First-principles data

rhombohedral Pb₃CdSe₂Te₂ in R3m, same cell size and shape as Hg₃CdSe₂Te₂ by PET-MAD-S 1.6 (machine-learned potential) → lowest ω_opt(Γ) (< 0 if imaginary) -40.93 cm^-1